{"compound": "RuO₄(g) + 4 CH₃CH₂OH(g) → Ru(s) + 4 CH₃CHO(g) + 4 H₂O(g)", "method": "ωB97M-V with measured sublimation enthalpies", "remark": "this method missed its lab check", "reaction enthalpy ΔH at T = 298 K [eV]": -6.72}
{"compound": "Ga-Zn-O in the amorphous phase (Ga:Zn at. ratio 1:5)", "system": "Zn atom (with a share of the trapped electrons; neighbours O at 1.99, 1.99 and 2.04 Å; nearest metal Ga at 2.41 Å; 4.89 Å from the defect) at an O vacancy holding one H (charge -1; as H on metal; the missing O was bonded to 1 Ga and 2 Zn; nearest metals Zn at 1.8 Å, Zn at 2.1 Å, Zn at 2.7 Å, Zn at 2.7 Å and Ga at 2.9 Å)", "method": "r2SCAN ΔSCF", "remark": "not checked against measurements; a learned potential made the glass; metals trap two of the electrons, and in HSE06 such forms are almost never as stable as charge +1; without the cell's charged background, about 0.2 eV higher per unit of positive charge", "E_B(Zn 2p) − ⟨E_B(Zn 2p, defect-free film)⟩ [eV]": 0.04}
{"compound": "the gas-phase dissociative electron attachment e⁻ + Me-amd → CH3NC(CH3)N⁻ + CH3", "system": "parent molecule: the neutral radical of the N,N'-dimethylacetamidinato ligand", "method": "ωB97M-V//ωB97X-D3(BJ)", "remark": "not checked against measurements", "thermodynamic threshold (T = 0 K) [eV]": 1.40}
{"compound": "Ta2N", "space_group": "P-31m", "system": "interstitial Sn", "method": "PBEsol on r2SCAN geometries", "remark": "not checked against measurements", "solution energy of Sn relative to bulk Sn [eV]": 9.02}
{"compound": "monoclinic gallium oxide", "system": "titanium substitutional on gallium paired with a gallium monovacancy (Ti_Ga–V_Ga), charge 0, spin 1, on the Ga site with 4 O at a mean 1.84 Å and the Ga site with 4 O at a mean 1.84 Å, about C2h symmetry, nucleus: O with 4 Ga at 1.88 to 2.10 Å, 2.74 Å from the atom with the most spin, mean of 4 alike", "method": "DD-PBE0 on HSE06 geometries", "¹⁷O isotropic hyperfine coupling constant [MHz]": -2.19, "anisotropic ¹⁷O hyperfine coupling constant b (A∥ = a + 2b) [MHz]": -2.28, "¹⁷O quadrupolar coupling constant C_Q [MHz]": -2.30, "net spin within the atom's Voronoi cell [electrons]": 0.023}
{"compound": "bixbyite indium oxide", "space_group": "Ia-3, #206", "system": "oxygen monovacancy (V_O), charge 0, atom: In with 5 O at 2.12 to 2.24 Å, 2.1 Å from the defect", "method": "PBEsol ΔSCF on r2SCAN geometries", "remark": "such values missed their lab check, which had only other elements; this charge is never the stable one in HSE06; less sure, as charge may have moved towards the hole", "ΔE_B(In 3d) relative to the same site in the perfect lattice [eV]": -0.10, "In 3d core-level binding energy shift relative to the average over In sites in the perfect crystal [eV]": -0.09}
{"compound": "free pair of neutral cobalt and thallium atoms", "system": "zero of energy at infinitely separated atoms, lowest electronic state obtained", "method": "scalar-relativistic MP2", "remark": "not checked against measurements; lacks spin-orbit coupling, which matters here; far from CCSD(T), as second order isn't enough", "potential energy of interaction with the atoms 1.6 Å apart [eV]": 11.67, "potential energy of interaction with the atoms 1.8 Å apart [eV]": 3.406}
{"compound": "clean (110) surface of tungsten", "system": "reaction Ru(EtCp)2 → Ru(EtCp)* + EtCp* (Ru(EtCp)2 = bis(ethylcyclopentadienyl)ruthenium), 1.13 nm² slab cell, gas phase at 10 Pa", "method": "transition-state theory on rev-vdW-DF2//r2SCAN+rVV10", "remark": "this method missed its lab check on sticking probabilities; a higher saddle may lie on the way; crowded by its periodic images; the adsorbed molecule has a nearly broken bond; with estimated vibrations", "log10 of the rate constant from the adsorbed state in s⁻¹ at 250 °C": 4.6}
{"compound": "decomposition of chemisorbed or physisorbed SiCl₂I₂ to surface-bound SiCl₂I and I on Co/Si-terminated CoSi(100)", "method": "optB88-vdW//rev-vdW-DF2", "remark": "the same calculation in rev-vdW-DF2 missed its lab check; an adsorbed state has a lower form, perhaps behind a barrier", "activation energy (E_a) relative to the adsorbed reactant state [eV]": 0.11}
{"compound": "a-InGaZnO₄", "system": "O atom (bonded to 1 In, 1 Ga and 1 Zn at 1.82 to 2.13 Å), defect-free, melt-quenched sample 4", "method": "LAK on r2SCAN geometries", "remark": "such values missed their lab check; a learned potential made the glass", "C_Q (e²qQ/h) of ¹⁷O [MHz]": 4.63}
{"compound": "ZrH₂ + Cl channel of gas-phase ZrH₂Cl dissociation", "method": "r2SCAN-D4//ωB97X-D3(BJ)", "remark": "not checked against measurements; a structure keeps a stray imaginary mode", "0 K bond dissociation energy [eV]": 5.29}
{"compound": "bare Cu(111)", "system": "ordered monolayer of the phosphonic acid C6H7O3P (R-PO(OH)2 → RPO3* + H2, R = phenyl), 4.55 molecules per nm², 2 per cell", "method": "rev-vdW-DF2", "avg. no. of bonds to substrate [per molecule]": 6, "mean O_ads–Cu_surf bond length [angstrom]": 2.10}
{"compound": "reaction RhCl(PF3)2(g) + 1/6 Al(CH3)3(g) → Rh(s) + 1/6 AlCl3(g) + 2 PF3(g) + 1/2 CH3Cl(g)", "method": "ωB97M-V with measured sublimation enthalpies", "remark": "this method missed its lab check", "reaction enthalpy ΔH at T = 298 K [eV]": -1.01}
{"compound": "zincblende indium phosphide", "system": "nitrogen substitutional on phosphorus (N_P), charge 0, atom: In with 1 N at 2.25 Å and 3 P at 2.59 Å, 2.2 Å from the defect", "method": "r2SCAN ΔSCF", "remark": "such values missed their lab check, which had only other elements; one k-point can split like atoms by about 0.3 eV", "change in indium 3d binding energy from its perfect-crystal value [eV]": 0.13, "initial-state In 3d binding-energy shift with respect to the pristine crystal [eV]": 0.05, "ΔE_B(In 3d) due to final-state effects (vs. the pristine host) [eV]": 0.08}
{"compound": "2D heterojunction of monolayer HfS₂ and polar α-In₂Se₃-structured monolayer Ga₂S₃", "system": "1×1-on-1×1 interface, polar layer strained to the common lattice, its dipole oriented away from the HfS₂ adjoining its hexacoordinate side", "method": "r2SCAN+rVV10", "remark": "not checked against measurements", "calculated bandgap [eV]": 1.6}
{"compound": "uncharged 180° domain wall in an SnS-type monolayer of GeS", "system": "started between two rows, two walls per 6 cells", "method": "r2SCAN+rVV10", "remark": "not checked against measurements; the wall may be at a saddle, and functionals differ widely", "σ_DW (negative if stripe domains are more stable) [meV/Å]": 176.70, "maximum polar displacement between domain walls normalized to the single-domain value": 1.04}
{"compound": "dissociative (e,2e) reaction of gas-phase ZrHCl₂ leading to neutral ZrCl₂ and the H⁺ ion", "method": "ωB97M-V//ωB97X-D3(BJ)", "remark": "not checked against measurements", "thermodynamic threshold (T = 0 K) [eV]": 16.57}
{"compound": "gaseous CrO", "system": "name: chromium monoxide", "method": "B2GP-PLYP-D3(BJ)//ωB97X-D3(BJ)", "remark": "not checked against measurements; spin-contaminated", "first vertical ionization energy [eV]": 8.27, "vertical first electron affinity [eV]": 1.44}
{"compound": "(Ga2Al)≡N• dangling bond near the Si₃N₄/polar Al₀.₂₅Ga₀.₇₅N interfaces", "system": "1.0 Å into the Al0.25Ga0.75N from interface 2, the N face, (000-1), of Al0.25Ga0.75N against Si3N4, total charge 0, reaction: N-H + H′2 → N-H′ + HH′", "method": "r2SCAN meta-GGA", "remark": "one path at one site in one model; an end point may not be fully relaxed; the path dips below its end; not checked against measurements", "ΔE of the final state (reference: passivated site alone at q = 0 and free H₂) [eV]": 0.83}
{"compound": "gaseous MnH(CO)4⁺", "system": "quartet, cation of: tetracarbonylhydridomanganese", "method": "ωB97X-D3(BJ)", "remark": "a ground state's spin is unsure", "widest C–Mn–H angle [°]": 164}
{"compound": "HZO (HfZrO₄)", "space_group": "Pc, #7", "system": "fluorine substitutional on oxygen paired with a zirconium monovacancy (F_O–V_Zr), ordered alloy, ground-state structure in each charge state", "method": "HSE06 hybrid DFT", "remark": "not checked against measurements", "minimum eigenvalue of the elastic dipole tensor P(q = -3), electron chemical potential at the VBM (positive for a defect that expands the host) [eV]": 2.4, "intermediate principal component of the defect elastic dipole in charge state -3, Fermi energy at the valence-band maximum, positive for a defect that expands the host [eV]": 12.7, "highest elastic dipole principal value for the defect with charge -3, Fermi level at the top of the valence band (expansion positive) [eV]": 15.1}
{"compound": "carbon-doped oxide (SiCOH) with one CH3 for every three Si (amorphous Si₃₀C₁₀O₅₅H₃₀ model)", "system": "one Cl2 molecule, at the bottleneck of one simulation cell, centered 0.96 Å from the nearest atom of the unperturbed glass, shortest guest–host contact Cl···H 2.58 Å", "method": "r2SCAN+rVV10", "remark": "the glass is a bond-switching model; a lower path may be missing", "jump distance [angstrom]": 1.8, "max net atomic shift over the hop (glass atoms only) [angstrom]": 1.1, "migration energy E_m for that individual jump from its shallower side, computed with coarser settings [eV]": 0.08, "diffusion barrier of that individual hop from its more stable site, with coarser settings [eV]": 0.18}
{"compound": "diamond-cubic germanium", "space_group": "Fd-3m, #227", "system": "aluminum interstitial (Alᵢ), defects of charge +1 at 1 × 10²⁰ cm⁻³, no scattering by free electrons or holes", "method": "HSE06 (partly with r2SCAN force constants) + T-matrix and Boltzmann transport", "remark": "the same calculation in r2SCAN missed its lab check on dopants that give free carriers; from a small supercell, whose images affect the defect strongly", "phonon thermal conductivity degradation (T = 300 K) [%]": 31, "added lattice thermal resistivity Δ(1/κ_L) at 300 K [m K/kW]": 6.9}
{"compound": "amorphous phase of In-Ga-Zn-O with 3:1:2 cation stoichiometry", "system": "O atom (bonded to 3 In at 2.08 to 2.16 Å), defect-free, melt-quenched sample 1", "method": "r2SCAN meta-GGA", "remark": "such values missed their lab check; a learned potential made the glass", "C_Q (e²qQ/h) of ¹⁷O [MHz]": 4.21, "electric field gradient asymmetry parameter": 0.69}
{"compound": "regular Al-O bond near the a-Al₂O₃/a-SiO₂ interface", "system": "0.6 Å into the amorphous Al2O3 from interface 1, total charge 0, reaction: Al-O + H2O → Al-OH + H-O", "method": "HISS", "remark": "one path at one site in one model; the bonds that change differ from those named; an end point may not be fully relaxed; not checked against measurements", "energy of the initial state with respect to the neutral site plus free H₂O [eV]": -1.12}
{"compound": "intermediate (IM) on the aqueous-phase pathway for Al–N bond breaking by HF in the Al(OH)₂(H₂O)-NHAl(OH)₂(H₂O) cluster model of AlN", "system": "3 further explicit waters, etchant at 1 mol/L, a path on which the metal first binds the new group; at this point: with the bond whole and a new group other than water on the metal", "method": "ωB97M-V/SMD//B3LYP-D4", "bond order (Wiberg) of the Al–N linkage to the departing fragment": 0.45, "central Al atomic charge (IAO) [e]": 1.58, "q_IAO(leaving N) [e]": -1.06, "Wiberg index of the Al–F bond just formed": 0.56}
{"compound": "exchange reaction TiI₄(g) + Al(N(CH₃)₂)3(g) → Ti(N(CH₃)₂)I3(g) + Al(N(CH₃)₂)2I(g)", "method": "transition-state theory with Eckart tunneling on ωB97M-V//ωB97X-D3(BJ)", "remark": "not checked against measurements; part of the path wasn't followed, so the barrier may be higher; overstated, as the saddle lies below the reactants", "common logarithm of the limiting high-pressure reaction probability per collision at 100 °C": -3.9, "common logarithm of the limiting high-pressure reaction probability per collision at 200 °C": -4.4, "common logarithm of the limiting high-pressure reaction probability per collision at 300 °C": -4.7, "common logarithm of the limiting high-pressure reaction probability per collision at 400 °C": -4.9}
{"compound": "HfI₂⁻ formation by electron attachment to gas-phase HfI₃ with loss of a neutral iodine atom", "method": "ωB97M-V//ωB97X-D3(BJ)", "remark": "not checked against measurements; includes a large, rough spin-orbit shift", "thermodynamic threshold (T = 0 K) [eV]": 1.99}
{"compound": "alpha-cristobalite SiO₂ (101) surface carrying 4.9 × 10¹⁴ single silanols/cm²", "system": "band of the Si-O stretch of O bonded to Hf and Si (mixed with the Hf-O stretch of O bonded to Hf and Si; one mode per cell) at the reacting site before the step O-HfCl3* + N2H4 → O-HfCl2(NHNH2)* + HCl (earlier: HfCl4 binds at O-H and loses Cl as HCl), simulation cell of 1.6 nm²", "method": "r2SCAN+rVV10", "remark": "not checked against measurements", "infrared intensity per cell for polarization perpendicular to the surface [km/mol]": 350}
{"compound": "hydroxylated monoclinic ZrO₂(-111) surface (4.5 bridging OH/nm²)", "system": "Zr atom (in C9H24N3Zr; bonded to 3 N, and to 2 O of the surface) of the adsorbed product of the step O-H* + Zr(NEtMe)4 → O-Zr(NEtMe)3* + HNEtMe, adsorption density 0.75 nm⁻²", "method": "r2SCAN ΔSCF on r2SCAN+rVV10 geometries", "remark": "not checked against measurements; the product may have lower forms; less sure for a transition metal in a compound", "core-level Zr 3d5/2 binding-energy shift (relative to Zr bonded to 4 N in gaseous Zr(NEtMe)4) [eV]": 0.12, "initial-state part of the Zr 3d5/2 shift (relative to Zr bonded to 4 N in gaseous Zr(NEtMe)4) [eV]": 0.94, "final-state (screening) part of the Zr 3d5/2 shift (relative to Zr bonded to 4 N in gaseous Zr(NEtMe)4) [eV]": -0.82}
{"compound": "NiF₂(110) surface", "system": "reaction Ni* + F* + Hacac(g) → Ni(acac)* + HF(g) at a top Ni atom (originally bonded to 5 F), cell area 1.20 nm²", "method": "RPBE//r2SCAN+rVV10", "remark": "not checked against measurements", "ligand uptake energy (negative = exothermic) [eV]": 0.20}
{"compound": "amorphous phase of In-Ga-Zn-O with 3:1:1 cation stoichiometry", "system": "O atom (bonded to 2 In and 1 Zn; 3.02 Å from the defect) at an O vacancy holding one H (charge -1; as H on metal; the missing O was bonded to 2 In and 1 Zn; nearest metals Ga at 1.1 Å, Zn at 1.8 Å, Zn at 2.0 Å, In at 3.3 Å and Zn at 3.4 Å)", "method": "HSE06 on r2SCAN geometries", "remark": "such values missed their lab check; a learned potential made the glass; it may ionize in a larger cell; metals trap two of the electrons, and in HSE06 such forms are almost never as stable as charge +1; the sign means little, as η is near 1", "C_Q (e²qQ/h) of ¹⁷O [MHz]": 4.99}